GGA-PBEsol predicts that lattice diffusion of Ru in fcc Rh (remark: the same calculation in r2SCAN missed its lab check; not relaxed in its magnetic state) has an Em of the substitutional Ru–Rh vacancy pair of 2.41 eV.